Simulation summary

| formula | symmetry | case | functional | remark | result |
|---|---|---|---|---|---|
| Si-terminated PtSi(011) slab with one Ag atom substituted for Si in its uppermost atomic plane | - | b < a < c setting | rev-vdW-DF2 | this method missed its lab check on pure metals; run without spin, though it may be magnetic | Ag_Si defect formation energy with chemical potentials from solid Ag and solid Si 0.65 eV; ΔE_seg (this site minus the equivalent site at 5.1 Å depth) -0.54 eV |
| polar o-ZrO2 with 6.25% of the cations replaced by Y and 1.56% of the O sites left vacant as compensation | - | (001)-oriented film, ε = 0% (biaxial), one Zr30Y2O63 special quasirandom structure, monodomain, x1 along the long cell axis, x3 along P referenced to fluorite | r2SCAN+rVV10 | - | clamped-ion piezoelectric constant e33 0.61 C/m2; internal-strain part of the piezoelectric stress constant e33 -2.12 C/m2; clamped-ion elastic constant C33 416 GPa |
| bilayer H-MoTe2 at 0° twist with one layer sliding from the AbA BcB to the AbA CaC configuration | - | under 4 GPa of vertical compressive stress, atomic planes lettered upward, capitals mark anions | DFT (LDA) | not checked against measurements | in-plane lattice constant held at the single-layer value 3.465 Å; change in the vacuum-to-vacuum electric potential difference, top minus bottom 228.8 mV; out-of-plane 2D switchable polarisation (magnitude of ΔPz/2) 1.013 pC/m; sliding energy barrier 68.11 meV per unit cell; interlayer slip barrier per unit interface area 6.551 meV Å⁻²; ideal interlayer shear strength 1648 MPa |
| alpha-quartz SiO2 | P3221 | C_{Si}–B_{Si} complex, charge 0, spin 1/2, about C1 symmetry, nucleus: O with 2 Si at 1.60 to 1.62 Å, 2.55 Å from the atom with the most spin | DFT-HSE06 | - | spin-up minus spin-down p occupation in the atom's PAW sphere 0.022 electrons |
| GeH4 adsorbed on the hydroxylated (0001) surface of α-Al2O3, with 15.3 bridging OH groups per nm² | - | undissociated, 0.73 molecules/nm² | HSE06-D3//r2SCAN+rVV10 | not checked against measurements | adsorption energy (negative if bound) -0.36 eV |
| bare Mo(110) | - | ordered monolayer of the amine C18H39N (R-NH2 → RNH2*, R = octadecyl), 4.77 molecules per nm², 1 per cell | rev-vdW-DF2 | this kind of calculation missed its lab check; such tilts were far too large | chain tilt angle from the surface normal 32 deg |
| C_S in free-standing monolayer 2H-MoS2 under 2% biaxial tensile strain | - | - | DFT-HSE06 | a lower bound, as the guest's own compounds aren't counted; not checked against measurements | E_f(q=0) under Mo-rich conditions with graphite as the C reference 2.51 eV; E_f(q=0) under S-rich conditions with graphite as the C reference 3.95 eV |
| tBuOH adsorbed on bare TiN(100) | - | coverage 0.86 per nm², intact | r2SCAN+rVV10 | - | net atoms-in-molecules (Bader) charge on the adsorbate -0.04 e; adsorbate-induced work-function shift, Δφ -0.59 eV |
| the reaction CHCHO* → HCO* + CH* on Ir(211) | - | - | harmonic transition-state theory on optB88-vdW//rev-vdW-DF2 | the same calculation in rev-vdW-DF2 missed its lab check on barriers | lg(k_fwd/s⁻¹) at 200 °C 2.2; lg(k_fwd/s⁻¹) at 300 °C 4.0; lg(k_fwd/s⁻¹) at 400 °C 5.4; lg(k_rev/s⁻¹) at 300 °C, site-normalised, unit coverages -0.3 |
| CdTe | - | point defect Au_{Cd} | DD-RSH-CAM | this method missed its lab check on levels | zero-phonon line (ZPL) for electron capture at q = 0 1.47 eV; structural relaxation energy after a defect of charge 0 captures an electron 0.14 eV; Eem (radiative e⁻ capture, initial charge 0) 1.33 eV; emission FWHM at 300 K for electron capture in charge state 0 0.20 eV |
| AlSb | F-43m | Te on Sb's site, charge +1, no free-carrier scattering, 1e20 defects/cm³ | PBEsol (partly with r2SCAN force constants) + T-matrix and Boltzmann transport | the same calculation in r2SCAN missed its lab check on dopants that give free carriers; the defect's scattering is probably a little low | lattice contribution to thermal conductivity at 300 K including boundary scattering with Lb = 20 nm 4.65 W m⁻¹ K⁻¹; lattice contribution to thermal conductivity at 300 K including boundary scattering with Lb = 100 nm 11.2 W m⁻¹ K⁻¹; lattice contribution to thermal conductivity at 300 K including boundary scattering with Lb = 1000 nm 23.5 W m⁻¹ K⁻¹ |
| ZnGaInO4 | P2/m | O_{i}–W_{In} complex, row-ordered Ga/Zn, charge state +3, at the In site coordinated by 6 O (2.17–2.23 Å) and the O site coordinated by 1 Ga (1.94 Å) and 3 In (2.21–2.23 Å) | DFT-r2SCAN | such values missed their lab check | O 1s EB(defective) − EB(pristine) in the initial-state picture for an atom 1.0 Å from the defect centre 2.85 eV; oxygen 1s initial-state core-level shift (CLS) in binding energy with respect to the pristine crystal, for the one atom with the lower value among 2 inequivalent types 2.0 Å from the center of the defect 1.21 eV; O 1s BE shift vs. defect-free bulk in the initial-state approximation (single atom 2.0 Å from the defect centre, higher-valued of 2 environments at this distance) 2.04 eV; O 1s BE shift vs. the defect-free crystal in the initial-state approximation (single atom 2.1 Å from the defect centre, 3rd highest in value of 3 environments at this distance) 1.25 eV; O 1s BE shift vs. defect-free bulk in the initial-state approximation (single atom 2.1 Å from the defect centre, 2nd highest in value of 3 environments at this distance) 2.02 eV; initial-state O 1s core-level binding-energy shift relative to the perfect crystal (single atom 2.1 Å from the defect center, highest value among 3 inequivalent sites at that distance) 2.76 eV |
| gas-phase Mo(CO)4(NH3) fragmentation yielding Mo(CO)4 and NH3 | - | - | B2GP-PLYP-D3(BJ)//ωB97X-D3(BJ) | not checked against measurements | bond dissociation energy at 0 K 1.36 eV |
| two-atom system of uncharged Mg and Xe in free space | - | classical trajectories on the repulsive branch of the lowest potential curve found, at the stated c.m. energy | scalar-relativistic PBE0 | not checked against measurements | σm at 100 eV 4.23 Å²; σm at 300 eV 2.38 Å²; σm at 1000 eV 1.19 Å²; σm at 3000 eV 0.554 Å² |
| elementary step SiBr3CH3* + * → SiBr2CH3* + Br* on tetragonal MoSi2(112) with Si termination | - | - | harmonic transition-state theory on rev-vdW-DF2 | this method missed its lab check on barriers | lg(k_fwd/s⁻¹) at 200 °C 6.7; lg(k_fwd/s⁻¹) at 300 °C 7.8; lg(k_fwd/s⁻¹) at 400 °C 8.5; lg(k_rev/s⁻¹) at 300 °C, site-normalised, unit coverages -4.9; log10 of the reactive sticking coefficient at 300 °C -4.9 |
| the gas-phase dissociative electron attachment e⁻ + TaClBr4 → TaBr4⁻ + Cl | - | - | r2SCAN-D4//ωB97X-D3(BJ) | not checked against measurements | Eth (thermochemical, 0 K) 1.69 eV |
| 4H-SiC | P63mc | P on Si's site next to interstitial O, in its lowest form at each charge | DD-r2SCAN | not checked against measurements | min eig(Pij), elastic dipole tensor, q = +1, EF − E_VBM = 0 (positive for expansion) 0.6 eV; elastic dipole P_mid (intermediate eigenvalue, positive for outward expansion of the crystal), charge +1, EF = VBM 5.9 eV; largest principal value of the elastic dipole tensor in charge state +1 with the Fermi level at the VBM (positive for lattice expansion) 24.7 eV |
| amorphous oxide with a metal composition of In:Ga:Zn = 1:4:1 | - | Ga atom (bonded to 6 O at 1.92 to 2.05 Å), pristine, quenched model 2 | LAK on r2SCAN geometries | such values missed their lab check; a learned potential made the glass | ⁷¹Ga C_Q 10.8 MHz |
| gas-phase dissociation MoMeCl5⁺ (rearranged) → MoCl5⁺ + CH3 | - | - | ωB97M-V//ωB97X-D3(BJ) | not checked against measurements | dissociation energy at 0 K 3.13 eV |
| Si(100)-(2×1), with one Cl on each dimer atom | - | etch step (*Si)2(*SiCl)SiCl + HCl(g) → (*Si)2SiCl2 + *SiHCl (HCl breaking the Si-Si dimer bond; doped with P; P in place of a subsurface Si, two bonds from the site), 1.18 nm² cell | r2SCAN+rVV10 | not checked against measurements; a state is metallic, and so sensitive to the k-mesh; for very heavy doping, and the dopant's effect is uncertain by about 0.1 eV | reaction energy from separated reactants to product -0.02 eV |
| aminated monoclinic HfO2(001), with 3.8 bridging NH2 and 3.8 bridging OH per nm² | - | etch step *Hf + *OH + HCl(g) → *Hf-Cl + H2O(g) (HCl turning OH into H2O), 1.06 nm² cell | transition-state theory on RPBE//r2SCAN+rVV10 | not checked against measurements; the products lie above the transition state; the surface is metastable, as it has a lower form | log10 of the gas-surface reaction rate per open site in s⁻¹ at 1 Torr and 25 °C, gas phase as the initial state -4.2; log10 of the gas-surface reaction rate per open site in s⁻¹ at 1 Torr and 250 °C, gas phase as the initial state -1.3; log10 of the gas-surface reaction rate per open site in s⁻¹ at 1 Torr and 600 °C, gas phase as the initial state 0.3 |
| gaseous MoH2(CH3)Cp | - | - | r2SCAN-D4//ωB97X-D3(BJ) | - | E(triplet) − E(singlet) 24.5 kJ mol⁻¹ |
| clean Si(001)-2×1 | - | reaction SiH4(g) → SiH3* + H* (dissociative adsorption; SiH3 goes to the Ge atom and H to the Si atom) at neighbouring atoms of two dimers in one row (bare Si and bare Ge), 2.36 nm² cell | HSE06-D3(BJ)//r2SCAN+rVV10 | not checked against measurements | E_ads of the unreacted molecule (negative = bound) -0.54 eV |
| gaseous CF2ClCF2Cl⁺ | - | doublet, much stretched, cation of: 1,2-dichlorotetrafluoroethane | ωB97X-D3(BJ) | DFT may falsely share the charge between the ion's pieces | minimum C-Cl distance 1.668 Å; minimum C-F distance 1.288 Å; distance between the C atoms 2.167 Å |
| gaseous FeF2(CO)4 | - | name: tetracarbonyldifluoroiron | ωB97X-D3(BJ) | a ground state's spin is unsure | zero-point energy 1.042 eV |
| aqueous-phase Si–O bond scission in the SiO2 cluster model Si(OSiH3)(OH)2-OSiH3 by HO2⁻ without O–O cleavage in the anion | - | 3 extra explicit H2O, [etchant] = 1 M, associative pathway | LC-ωPBE-D3(BJ)/SMD//B3LYP-D4 | this method missed its lab check; the change with temperature is unreliable | log10 of the Eyring rate constant per bond (s⁻¹) at 80 °C and 1 M etchant 1.9 |
| single Cd atom on free-standing graphene with an N-doped divacancy (4 rim C atoms replaced by N) | - | - | rev-vdW-DF2 on r2SCAN+rVV10 geometries | the same calculation in r2SCAN+rVV10 missed its lab check | binding energy at the global-minimum site with respect to the free atom, positive if bound 1.53 eV; ETS (through-sheet penetration, free atom = 0) -0.73 eV; energy relative to an adatom on the pristine sheet at its deepest site -1.39 eV; transition-state energy for passing through the sheet, relative to an adatom on the pristine sheet -0.59 eV |
| the gas-phase dissociative electron attachment e⁻ + ZnMeCl → ZnMe⁻ + Cl | - | - | CCSD(T)//ωB97X-D3(BJ) | not checked against measurements | Eth (thermochemical, 0 K) 3.89 eV |
| β-Si3N4(0001) with 6.0 NH2 and 6.0 NH per nm² | - | surface N atom (bonded to 2 H and Si, and to Al of the adsorbate; level with the adsorbate-free surface's top heavy atom; one of 2 alike) beside the adsorbed product of the step N-AlMe(OiPr)* + NH3 → N-Al(NH2)(OiPr)* + CH4 (earlier: AlMe2(OiPr) monomer binds at N-H and loses Me as CH4), coverage 0.67 per nm² | r2SCAN ΔSCF on r2SCAN+rVV10 geometries | its lab check passed, but had no case like this; the product may have lower forms | binding energy Eb of the nitrogen 1s level with respect to the vacuum level of the surface without adsorbates (calibrated to one measured line) 402.68 eV; N 1s CLS relative to the substrate component 2.26 eV; N 1s initial-state shift vs. the substrate line 1.43 eV; N 1s final-state shift vs. the substrate line 0.83 eV |
| gas-phase reaction CH3C(O)OH + cyclo[OSiH2OSiH2] → CH3C(O)OSiH2OSiH2OH | - | second reactant: a molecular model of a siloxane ring of two Si; surface modeled: silica | ωB97X-D3(BJ) | - | entropy of activation at 298 K and 1 bar (singlet pathway, from separated reactants) -168.5 J/(mol K); zero-point energy of the singlet transition state relative to the separated reactants 0.1 kJ mol⁻¹ |
| (10-14) NiCl2 | - | reaction Ni(NMe2)2* → Ni vacancy + Ni(NMe2)2(g) at a top Ni atom (originally bonded to 5 Cl), A = 1.44 nm² per surface cell | HSE06-D3(BJ)//r2SCAN+rVV10 | not checked against measurements; its electronic state is in doubt | desorption energy (E_des) of the etch product 3.60 eV |
| Ge-doped InGaZnO4 (R3m, 25% of In sites substituted, 3.1×10²¹ cm⁻³) | - | crystalline, separate Ga and Zn layers, periodic dopants (q = 0), undoped r2SCAN cell, w/o SOC | DFT-r2SCAN | not checked against measurements | ΔEV on doping (host-core aligned) 0.038 eV; Bloch character retained by the valence band edge 97 %; Ge share of the VB edge 0.0 %; CBM shift upon doping, with host-core alignment -0.344 eV; remaining spectral weight at the bottom of the conduction band 93 %; germanium character of the conduction band edge 8.1 % |